Simulation summary

| compound | case | method | remark | result |
|---|---|---|---|---|
| c-Si | vacancy–hydrogen complex (Vac_Si–Hᵢ), charge 0, Cs symmetry, local vibrational mode: the 3rd highest of 3, a bend or wag of H across its bond to Si | HSE06 at r2SCAN's lattice | - | harmonic frequency calculated in the 64-atom host supercell with one k-point 599 cm^-1 |
| α-cristobalite SiO2(101) with 4.9 single silanols per nm² | band of the O-H stretch of weakly hydrogen-bonded OH bonded to Si (one mode per cell) at the reacting site before the step O-HfCl3* + H2S → O-HfCl2(SH)* + HCl (earlier: HfCl4 binds at O-H and loses Cl as HCl), 1.6 nm² cell | r2SCAN+rVV10 | such values missed their lab check in r2SCAN+rVV10 | band position (harmonic approximation) 3634 cm^-1; harmonic vibrational frequency upon H-to-D isotopic substitution 2647 cm^-1 |
| β-Si3N4(0001) with 6.0 NH2 and 6.0 NH per nm² | band of the Si-N stretch of NH2 bonded to Si (mixed with the motion of the slab's own bonds; 2 modes per cell) at the reacting site before the step N-H* + Hf(MeCp)2Me(OMe) → N-Hf(MeCp)2(OMe)* + CH4, 1.5 nm² cell | rev-vdW-DF2 | such values missed their lab check in r2SCAN+rVV10 | intensity-weighted average harmonic wavenumber 811 cm^-1 |